Calculated properties

PBEsol predicts that the (10-10) surface of La3RhPt2In3 [P-62m] (19.9 Å film) has an electron work function of 3.07 eV.